Computed values

HSE06 hybrid DFT gives Cu_Ga in corundum-type gallium oxide (charge-neutral, N↑ − N↓ = 2) an on-site force constant of Cu (softest direction) of 18.1 eV/Å², an on-site force constant of Cu (intermediate direction) of 20.1 eV/Å² and an on-site force constant of Cu (stiffest direction) of 20.1 eV/Å².